Q: What does r2SCAN+U give for YNiO2 (C2/m, no. 12)?
A: The theoretical band gap volume deformation potential is -0.41 eV, the hydrostatic pressure coefficient of Eg is 3.4 meV per GPa, the theoretical change in the minimum direct gap per unit volumetric strain is -0.22 eV and the increase in the magnetic moments when the cell volume grows by 1% is 0.14 %.

Task: estimate the DFT-r2SCAN result for KNiO2 (C2/m, no. 12).
Answer: theoretical band gap volume deformation potential 0.18 eV, hydrostatic pressure coefficient of Eg -6.3 meV per GPa, theoretical change in the minimum direct gap per unit volumetric strain 0.14 eV and increase in the magnetic moments when the cell volume grows by 1% 0.05 %

Task: estimate the DFT-r2SCAN result for CoGeS3 (C2221, no. 20).
Answer: theoretical band gap volume deformation potential 1.01 eV, hydrostatic pressure coefficient of Eg -26.1 meV per GPa, theoretical change in the minimum direct gap per unit volumetric strain 2.62 eV and increase in the magnetic moments when the cell volume grows by 1% 0.40 %

Task: estimate the DFT-r2SCAN result for CsNa7S20 (P21/c).
Answer: theoretical band gap volume deformation potential 0.48 eV, hydrostatic pressure coefficient of Eg -27.8 meV per GPa and theoretical change in the minimum direct gap per unit volumetric strain 0.34 eV

Q: What does r2SCAN+rVV10 give for Fr3KPt2BiSb3 (Pm, no. 6)?
A: The theoretical band gap volume deformation potential is 0.67 eV, the hydrostatic pressure coefficient of Eg is -40.6 meV per GPa and the theoretical change in the minimum direct gap per unit volumetric strain is 1.24 eV.

Q: What does DFT-r2SCAN give for Sr3CaH6F2 (F-43m, no. 216)?
A: The theoretical band gap volume deformation potential is 1.75 eV, the hydrostatic pressure coefficient of Eg is -37.6 meV per GPa and the theoretical change in the minimum direct gap per unit volumetric strain is 1.75 eV.